Simulation summary

Calculations on Ba2Cu2O3 in C2/m, No. 12 with SG4 yield a Debye temperature from elastic wave velocities of 224.2 K. With PET-MAD-S 1.6 (machine-learned potential), we obtain for Ta4GaTe3SeS4 in R3m, No. 160 a Debye temperature from elastic wave velocities of 187.6 K. Calculations on Ba6SnGeO2 in Fm-3m with AM05 yield a Debye temperature from elastic wave velocities of 233.0 K. With DFT (PBEsol), we obtain for MgCd2ZnO4 in C2/m a Debye temperature from elastic wave velocities of 439.9 K. Calculations on SrPdP in P-6m2 with DFT (PBEsol) yield a Debye temperature from elastic wave velocities of 295.7 K. With SevenNet-l3i5 (machine-learned potential), we obtain for W3P2N in P-62c, No. 190 a Debye temperature from elastic wave velocities of 461.1 K. Calculations on MnRu5 in P2/m, No. 10 with PET-OMat-S (machine-learned potential) yield a Debye temperature from elastic wave velocities of 484.6 K. With DFT (r2SCAN), we obtain for Ga3AlN3As in Pm, No. 6 a Debye temperature from elastic wave velocities of 537.2 K. Calculations on BaAu3TlIn2 in Pm with DFT (PBEsol) yield a Debye temperature from elastic wave velocities of 160.3 K. Calculations on Ba3CaAu2O4Cl2 in Pm, No. 6 with DFT (r2SCAN) yield a Debye temperature from elastic wave velocities of 190.2 K. With DFT (PBEsol), we obtain for In4HgSe3 in Pmn21, No. 31 a Debye temperature from elastic wave velocities of 104.4 K. Calculations on IrNiGe2 in Pmc21, No. 26 with DFT (PBEsol) yield a Debye temperature from elastic wave velocities of 352.5 K. With DFT (PBEsol), we obtain for MgLaAu2Zn2 in C2/m a Debye temperature from elastic wave velocities of 171.1 K. Calculations on ScAlGe in C2/m, No. 12 with DFT (PBEsol) yield a Debye temperature from elastic wave velocities of 431.6 K. With GFN1-xTB (tight binding), we obtain for Al3GaP2As2 in I4/mmm a Debye temperature from elastic wave velocities of 382.5 K. With MACE-MPA-0 (machine-learned potential), we obtain for Nb3W13 in Amm2, No. 38 a Debye temperature from elastic wave velocities of 370.0 K. Calculations on SrLaAgTe3 in P21/m with DFT (PBEsol) yield a Debye temperature from elastic wave velocities of 184.5 K and a directionally averaged hole effective mass (harmonic mean) of 0.396 m_0. With DFT (PBEsol), we obtain for AuCu4 in Immm, No. 71 a Debye temperature from elastic wave velocities of 300.5 K. Calculations on Ag5Cu4 in Fmmm, No. 69 with DFT (PBEsol) yield a Debye temperature from elastic wave velocities of 260.8 K. With DFT (r2SCAN), we obtain for TaW2 in P21/m, No. 11 a Debye temperature from elastic wave velocities of 343.3 K. With Stillinger-Weber (force field), we obtain for Zn7S3Se4 in Imm2, No. 44 a Debye temperature from elastic wave velocities of 299.0 K. With DFT (PBEsol), we obtain for Mn2Fe5Co in P-6m2, No. 187 a Debye temperature from elastic wave velocities of 687.2 K. Calculations on MgLa2Y in I-4m2, No. 119 with DFT (PBEsol) yield a Debye temperature from elastic wave velocities of 197.7 K. With DFT (r2SCAN), we obtain for Au3SnBi2 in Fmmm, No. 69 a Debye temperature from elastic wave velocities of 131.0 K. With DFT (r2SCAN), we obtain for Ti2NbCo in Cmmm, No. 65 a Debye temperature from elastic wave velocities of 359.9 K. Calculations on BaSnRhGe2 in Fmm2, No. 42 with DFT (r2SCAN) yield a Debye temperature from elastic wave velocities of 268.3 K. With PET-OMat-S (machine-learned potential), we obtain for Mg4BC in P3m1, No. 156 a Debye temperature from elastic wave velocities of 578.1 K. Calculations on Fe5Co2Ni5 in C2/m, No. 12 with MACE-MPA-0 (machine-learned potential) yield a Debye temperature from elastic wave velocities of 450.0 K. Calculations on calcium metasilicate (CaSiO3) in Cmcm, No. 63 with hybrid DFT (HSE06) yield a Debye temperature from elastic wave velocities of 940.8 K. As measured, CaSiO3 (wollastonite, P-1) has a Debye temperature of 594 K (from elastic constants). Calculations on ZnCd5S5Se in P2, No. 3 with hybrid DFT (HSE06) yield a Debye temperature from elastic wave velocities of 234.6 K. Calculations on SrY2F8 in C2, No. 5 with DFT (PBEsol) yield a Debye temperature from elastic wave velocities of 396.5 K. Calculations on In3GaAs2Sb2 in Amm2, No. 38 with PET-MAD-S 1.6+D3(BJ) (machine-learned potential) yield a Debye temperature from elastic wave velocities of 222.4 K.